DFT results

According to r2SCAN, LaCu2ZnGa [I-4m2] has a real part ε$_{1}$ of the complex permittivity for 633 nm light of -10 and an ε$_{2}$ at 633 nm of 16.
According to r2SCAN, orthorhombic ZrCuAl [Imm2] has a real part ε$_{1}$ of the complex permittivity for 633 nm light of 1.1 and an ε$_{2}$ at 633 nm of 15.
At the r2SCAN level, hexagonal LaMnGe$_{3}$ [P6$_{3}$/mmc] shows a real part ε$_{1}$ of the complex permittivity for 633 nm light of 3.0 and an ε$_{2}$ at 633 nm of 24.
At the r2SCAN level, monoclinic NiRuSi$_{2}$ [P2$_{1}$] shows a real part ε$_{1}$ of the complex permittivity for 633 nm light of 18 and an ε$_{2}$ at 633 nm of 14.
According to r2SCAN, tetragonal Na$_{2}$HfReO$_{6}$ [I4/m] has a real part ε$_{1}$ of the complex permittivity for 633 nm light of 2.3 and an ε$_{2}$ at 633 nm of 0.15.
According to r2SCAN, orthorhombic HfRhPdPt [Pmmm] has a real part ε$_{1}$ of the complex permittivity for 633 nm light of 18 and an ε$_{2}$ at 633 nm of 23.
At the r2SCAN level, orthorhombic Pr$_{3}$Tl$_{5}$ [Cmcm] shows a real part ε$_{1}$ of the complex permittivity for 633 nm light of -0.40 and an ε$_{2}$ at 633 nm of 21.
At the r2SCAN level, tetragonal Ca$_{2}$Pd$_{3}$AuSi$_{4}$ [P-4m2] shows a real part ε$_{1}$ of the complex permittivity for 633 nm light of -8.7 and an ε$_{2}$ at 633 nm of 12.